First-principles data

At the DFT-LDA level, Co2PF [R-3m, no. 166] (at 4 gigapascals) shows a cell volume per atom of 10 A^3/atom.
At the GW (G0W0 from LDA) level, 2H-SiC [P63mc, no. 186] shows a calculated band gap of 3.2 eV. As measured, it has a band gap of 3.3 eV (2H, 298 K, indirect, approximate).
At the HSE06@PBE level, MoHfGaAlO8 [Cm, no. 8] (+2.4% biaxial (010) strain at constant perpendicular cell length) shows a calculated smallest direct gap of 3.769 eV.
At the MACE-MPA-0 (machine-learned potential) level, zinc-blende ZnS [F-43m, no. 216] (+1.5% strain applied along the [111] axis) shows a total energy per atom referenced to zero strain of 1.620 meV atom⁻¹ and a σ (uniaxial, tension positive) of 1.715 GPa.
At the HSE06 hybrid DFT level, a 2D form of InS (using the InSe cell parameters) shows an ionization potential (IP) of 6.6 eV.
According to PBE0, Al2InSc3N6 [C2, no. 5] has a calculated band gap of 3.3 eV.
According to DFT (PBEsol), Ga4InAs2Sb3 [I-4m2, no. 119] has an a of 4.265 angstrom, a c of 30.00 angstrom, a density of 5.531 g/cc, an average nearest-neighbor distance ⟨dNN⟩ of 2.574 angstrom, a smallest first-neighbour distance of gallium of 2.517 angstrom and a distance from gallium to the furthest atom in its first coordination sphere of 2.629 angstrom.
At the DFT (PBEsol) level, Ni2CoRuSi8 [P4mm, no. 99] (-4.5% biaxial (100) strain at constant perpendicular cell length) shows a mean density of states in a window of roughly ±0.4 eV centred on EF of 0.254 states/eV per atom, a total energy per atom referenced to zero strain of 79.15 meV atom⁻¹ and a mean in-plane stress (negative in compression) of -23.59 GPa.